DFT results

crystal & symmetry & case & functional & remark & result \\
\hline
Sr3Ta2O8 & R-3m & - & MS2 & - & volume per atom 16 Å³ per atom \\
Hf3Ti2Se8Te2 & - & sheet & HSE12s & - & calculated largest spacing between adjacent energy levels near the Fermi level 0.203 eV; calculated energy gap between occupied and unoccupied states 0.203 eV \\
Cs2IrFCl5 & I4mm & (100) surface, 7.1 Å film & r2SCAN+D3(BJ) & - & electron affinity 5.8 eV \\
Pt$_3$Ti$_4$ & R$\bar{3}$ & - & optB86b-vdW & - & density of states within about 0.4 eV of the Fermi energy 1.058 states/eV per atom \\
PdFe$_2$Ti$_3$ & P4/mmm & (110) surface, d$_{slab}$ = 6.1 Å & r²SCAN & - & density of states within about 0.2 eV of the Fermi energy 0.861 states/eV per atom \\
Ti2RhNiSb2 & R3m & (11-20) surface, 6.3 Å film & PBEsol & - & surface energy σ 1.5 J/m² \\
Bi$_4$AgPd$_3$Sr$_2$ & P$\bar{4}$m2 & - & r²SCAN & - & density of states within about 0.4 eV of the Fermi energy 0.418 states/eV per atom \\
SnCu$_4$Ba$_2$Sb$_3$ & P$\bar{4}$m2 & point defect V$_{\mathrm{Cu}}$ (q = 0) (site 1 of 3), 30 atoms per supercell & r2SCAN+SOC & - & density of states within about 0.4 eV of the Fermi energy 0.365 states/eV per atom \\
YHSe2 & - & neutral Y vacancy in a sheet, 32-atom cell & HSE06 & doubtful & VBM depth below vacuum 5.2 eV \\
Al$_6$GaSb$_7$ & R3m & point defect V$_{\mathrm{Al}}$ (q = 0) (site 5 of 6), 42 atoms per supercell & PBEsol & doubtful & total spin moment per cell 1 μB \\
Co$_3$Fe$_4$ & R$\bar{3}$m & - & r2SCAN+rVV10 & - & density of states within about 0.2 eV of the Fermi energy 0.390 states/eV per atom; spin polarization near E$_F$ -31.69 %; largest local magnetic moment (spin contribution) 3.017 μB \\
LaCoIn5 & P4/mmm & Y substituting for La, 1 in 4 & PET-OMAD-S (machine-learned potential) & - & substitution energy E$_{sub}$ 0.0 eV \\
GaZn$_2$Sc$_3$ & P$\bar{3}$m1 & (11$\bar{2}$0) surface, d$_{slab}$ = 7.0 Å & LDA & - & workfunction 4.1 eV \\
In$_3$Zn$_4$Sr$_2$Ge & C222 & point defect Ga$_{\mathrm{Zn}}$ (site 2 of 3), 1 of 12 replaced & PBEsol & - & density of states within about 0.4 eV of the Fermi energy 0.336 states/eV per atom \\
Ga$_2$Ca$_2$O$_5$ & Ima2 & - & MACE-MPA-0+D3(BJ) (machine-learned potential) & - & ΔH$_f$ -2.6 eV per atom \\
SnV$_2$TaS$_8$ & P2/m & point defect In$_{\mathrm{V}}$ (site 2 of 2), 1 of 4 replaced & LDA & - & density of states within about 0.4 eV of the Fermi energy 0.465 states/eV per atom; spin polarization near E$_F$ 53.15 %; total spin moment per cell 3.34 μB; largest local magnetic moment (spin contribution) 1.382 μB \\
Nb$_3$HfO$_6$ & R$\bar{3}$ & point defect Ta$_{\mathrm{Hf}}$, 1 of 4 replaced & SOGGA & doubtful: the moment doesn't fit the electron count, so bands are partly filled on this k-mesh & total spin moment per cell 0.836 μB; largest local magnetic moment (spin contribution) 0.091 μB \\
Ga$_3$In$_2$P$_4$Sb & Cm & point defect C$_{\mathrm{P}}$ (site 4 of 4), 1 of 12 replaced & HSE06 & - & substitution energy E$_{sub}$ 3.3 eV \\
CuCoTi$_2$ & P4mm & - & PBEsol+DMFT & - & highest long-lived on-site d-electron moment in the paramagnetic (PM) phase 0.494 μB; instantaneous d-shell moment (maximum over sites) 1.669 μB; mass enhancement factor 1.541 \\
Zn$_2$CdS$_3$ & Imm2 & point defect Zn$_{\mathrm{Cd}}$ (q = 0), vs. pure elements, 30 atoms/cell & HSE06 & doubtful: it includes the strain energy of another functional's geometry & formation energy -0.4 eV \\
In$_4$P$_2$AsSb & P$\bar{4}$m2 & point defect Ge$_{\mathrm{Sb}}$, 1 of 4 replaced & PBEsol+D3(BJ) & doubtful & total spin moment per cell 0.250 μB; largest local magnetic moment (spin contribution) 0.084 μB \\
PdNi2 & P-3m1 & (10-10) surface, 4.5 Å film & vdW-DF2 & doubtful: it includes the strain energy of another functional's geometry & surface energy σ 1.2 J/m² \\
CaAlGaB2O7 & R3c & - & BEEF-vdW & doubtful: it includes the strain energy of another functional's geometry & mixing enthalpy with respect to R$\bar{3}$c CaAl$_2$B$_2$O$_7$ and R$\bar{3}$c CaGa$_2$B$_2$O$_7$ -1.014 meV atom⁻¹ \\
VMo2TaS8 & Imm2 & - & HSE06+D3(BJ) & - & density of states within about 0.4 eV of the Fermi energy 0.062 states/eV per atom; spin polarization near E$_F$ -68.14 %; largest local magnetic moment (spin contribution) 1.440 μB \\
Zr$_4$Mg$_3$ & I4/mmm & - & HSEsol & - & density of states within about 0.2 eV of the Fermi energy 0.514 states/eV per atom \\
NaCl-type tin monoselenide & - & point defect Rh$_{\mathrm{Sn}}$, 1 of 27 replaced & AM05 & doubtful: it includes the strain energy of another functional's geometry & substitution energy E$_{sub}$ 2.3 eV \\
Ga$_5$RhZr$_3$ & P$\bar{6}$2m & (10$\bar{1}$0) surface, d$_{slab}$ = 11.4 Å & r²SCAN & - & average nearest-neighbour interatomic distance 2.606 Å; separation of the film's two opposite outermost atomic planes 10.07 Å; shortest interatomic contact 2.514 Å \\
Pt$_2$Th & I4/mmm & (001) surface, d$_{slab}$ = 21.5 Å & r²SCAN & - & average nearest-neighbour interatomic distance 2.897 Å; separation of the film's two opposite outermost atomic planes 18.87 Å; shortest interatomic contact 2.853 Å \\
Sn$_4$CdSe$_5$ & I4/mmm & (100) surface, d$_{slab}$ = 8.4 Å & PBEsol & - & electron affinity 4.1 eV \\
La2Ru3RhSi2P2 & C2 & - & r²SCAN & - & volume per atom 17 Å³ per atom \\
Hg$_2$Cd$_5$S$_6$Se & Imm2 & point defect Cd$_{\mathrm{Hg}}$ (q = 0) (next to 4 S), vs. pure elements, 28 atoms/cell & PET-OMat-S (machine-learned potential) & - & formation energy -1.0 eV \\
PbBa$_4$At$_4$ & - & slab model of the (001) surface, ~11 Å thick, indexed on the ordered crystal's axes, outermost At replaced by Br & PBEsol & - & VBM depth below vacuum 2.9 eV \\